Simulation summary

According to DFT-r2SCAN, NdPt4Hg in F-43m has an average volume per atom of 18.6 Å³/atom. At the DFT-r2SCAN level, Ti3W2MoB4 in Amm2 shows a shear modulus G of 204 GPa and a modulus of elasticity of 487 GPa. At the DFT-r2SCAN level, La4Au4O11(OH) in P1 shows an average volume per atom of 14.6 Å³/atom. According to DFT-r2SCAN, a (101) slab of BaMg2F6 in P4/mmm has a specific surface energy of 0.51 J/m². At the fully quasi-harmonic phonons in HSE06 (with r²SCAN's k-mesh correction) level, ZnAl2GeN4 in I-42m shows an α_V/3 (300 K, full QHA, HSE06) of 3.5 ppm/K. According to DFT-r2SCAN, KVO3 in Pbcm has a magnetization M of 0.00 μ_B/atom. According to r²SCAN+rVV10, PdPtTe3 in R-3m has an average volume per atom of 23.7 Å³/atom. According to r²SCAN+rVV10, cristobalite-like germanium(IV) selenide in I-42d has a ΔH_f of -0.30 eV atom⁻¹. When GeSe2 (phase not stated) is measured, the formation enthalpy is -90 kJ/mol (298 K). At the DFT-r2SCAN level, Ba7Sr8YO2(O2)15 in P1 shows a density ρ of 5.02 g/cc, an energy relative to competing phases of 52 meV/atom and an energy of cohesion of 4.69 eV atom⁻¹. At the DFT-r2SCAN level, a (11-23) slab of Hf4Al3 in P6/mmm shows a vacuum work function of 3.85 eV. According to r²SCAN+rVV10, La2AuSb4 in P-4m2 has a formation energy of the most stable exchange antisite pair of 1.40 eV. At the DFT-r2SCAN level, Ni31Ir in I4/mmm shows a magnetization M of 0.73 μ_B/atom. According to r²SCAN+U, a (10-14) slab of MgTiMo(PO4)3 in R3c has a specific surface energy of 0.73 J/m². According to DFT-HSE06, BaLa2ZnS5 in I4/mcm has a magnetization M of 0.00 μ_B/atom. According to DFT-r2SCAN, the (101) surface of TiIrGe in Ima2 has a specific surface energy of 1.52 J/m². According to DFT-r2SCAN, a (010) slab of fergusonite-type neodymium orthotantalate has a specific surface energy of 0.79 J/m².